First-principles data

Within RPBE, Cl substituting for Al at the Σ5 (310)[001] symmetric tilt grain boundary in L12 Al3Sc (0.95 solute atoms per nm²) (remark: not checked against measurements) is found to have a segregation energy from the same sort of site in bulk Al3Sc (negative if bound) (most stable site) of -1.76 eV. Within HSE, Au on Si's site in β-Si3N4 (P63/m) (charge -2, spin 1/2, about C1 symmetry, nucleus: N with 2 Si at 1.65 Å and 1 Au at 2.04 Å, 2.04 Å from the atom with the most spin) is found to have a principal ¹⁴N hyperfine value (smallest in size) of 11.9 MHz, a principal ¹⁴N hyperfine value (middle in size) of 12.2 MHz, a principal ¹⁴N hyperfine value (largest in size) of 24.5 MHz and a core-polarization part of the isotropic ¹⁴N hyperfine coupling of -3.66 MHz. Within LC-ωPBE-D3(BJ)/SMD//B3LYP-D4, the reaction of Ge(OH)3-H with F⁻ in water that breaks the Ge–H bond (3 further explicit waters, etchant at 1 mol/L, associative path) (remark: this method missed its lab check; the change with temperature is unreliable; ωB97M-V's barriers for Ge and SiGe are far above those from measured etch rates) is found to have a log10 of the Eyring rate per bond in s⁻¹ (80 °C, 1 mol/L of etchant) of -12.0. Within HSE06 on r2SCAN geometries, a Ga atom (neighbours O at 1.83, 1.84, 1.85 and 1.91 Å; H at 1.94 Å; nearest metal Zn at 2.90 Å; 1.94 Å from the defect) at interstitial H (charge 0; as H on metal; nearest metals Zn at 1.9 Å, Ga at 1.9 Å, Ga at 2.2 Å, Ga at 2.9 Å and Zn at 2.9 Å) in amorphous Ga-Zn-O with Ga:Zn = 5:1 (remark: a learned potential made the glass; this form is never the stable one in HSE06) is found to have a net s spin on the atom (in its PAW sphere) of -0.004 electrons, a net p spin on the atom (in its PAW sphere) of 0.002 electrons and a net d spin on the atom (in its PAW sphere) of 0.015 electrons. the gas-phase ion-pair formation e⁻ + MgCp(NHMe) → Mg(NHMe)⁺ + Cp⁻ + e⁻ was studied in PBE0-D3(BJ)//ωB97X-D3(BJ) (remark: not checked against measurements), where its thermochemical threshold energy at 0 K equals 8.82 eV. Within r2SCAN+rVV10, HfCl4/hydroxylated m-HfO2(-111), OH density 2.3 nm⁻² terminal and 2.3 nm⁻² bridging (coverage 0.76 per nm², reacted: split into HfCl3 (on Hf and O) and Cl (on Hf), 1 Hf-Cl bond opened) (remark: not checked against measurements; other products may be lower) is found to have a reactive adsorption energy from the gas (negative if exothermic) of -3.20 eV. adsorbed atomic fluorine on the pristine β-Ga2O3(010) surface (coverage 0.73 per nm²) was studied in r2SCAN+rVV10 (remark: the gap nearly closes, so it's sensitive to the cell and method; the surface is metastable, as it has a lower form), where its shortest bond from adsorbate F to surface Ga equals 1.93 Å. Within B2GP-PLYP-D3(BJ)//ωB97X-D3(BJ), the gas-phase dissociative electron attachment e⁻ + Ta(OEt)4 → Ta(OEt)3⁻ + OEt (remark: not checked against measurements; spin-contaminated; a structure keeps a stray imaginary mode) is found to have a thermochemical threshold energy at 0 K of 4.37 eV. Within HSE06-D3(BJ)//r2SCAN+rVV10, the reaction PCl3 → PCl2* + Cl* on non-crystalline Al2O3 with 7.2 surface OH groups per square nanometer (1.11 nm² cell) (remark: r2SCAN+rVV10 missed its lab check on barriers; a lower path may exist; includes a surface proton's move; one patch of a glass that a learned potential made; the slab has a lower form) is found to have an activation barrier (from the adsorbed state) of 1.24 eV. Within r2SCAN-D4/SMD//B3LYP-D4, the aqueous cleavage of the Sn-O bond of Sn(CH3)(OH)2-OSn(OH)2CH3 (a cluster model of a tin-oxo resist) by water (helped by NH3) (3 further explicit waters, etchant at 1 mol/L, hydrolysis) (remark: this method missed its lab check; includes the metal's uptake of water; the metal may hold too few waters; forms with a further bridge, which can be much lower, were left out) is found to have a Gibbs energy of the reactant complex relative to the separated reactants (25 °C) of -31.6 kJ/mol and a Gibbs energy of the product complex relative to the separated reactants (25 °C) of -20.3 kJ/mol. the aqueous cleavage of the Si-Si bond of Si(OSiH3)3-SiH3 (a cluster model of silicon under its native oxide) by F⁻ (3 further explicit waters, etchant at 1 mol/L, associative path) was studied in LC-ωPBE-D3(BJ)/SMD//B3LYP-D4 (remark: this method missed its lab check), where its Gibbs energy of the reactant complex relative to the separated reactants (25 °C) equals 49.0 kJ/mol, its Gibbs energy of the first intermediate relative to the separated reactants (adduct, 25 °C) equals 38.0 kJ/mol, its Gibbs energy of the second transition state relative to the separated reactants (Si-Si breaks, 25 °C) equals 83.3 kJ/mol, its Gibbs energy of the second intermediate relative to the separated reactants (with the bond broken and a new group on the center, 25 °C) equals 65.8 kJ/mol, its Gibbs energy of the third transition state relative to the separated reactants (H transfer, 25 °C) equals 81.8 kJ/mol and its Gibbs energy of the product complex relative to the separated reactants (25 °C) equals -66.2 kJ/mol. a parallel-oriented WSe2 bilayer during a lateral shift of its top layer from AbA BcB to AbA CaC stacking (at -2% biaxial strain, sites lettered from the bottom, anions in capitals) was studied in HSE06-D3(BJ) on r2SCAN+rVV10 geometries (remark: not checked against measurements), where its change in the electrostatic potential step (vacuum above minus below) equals 75.6 mV and its switchable 2D polarization (half the magnitude of the change in the vertical dipole per area) equals 0.335 pC/m.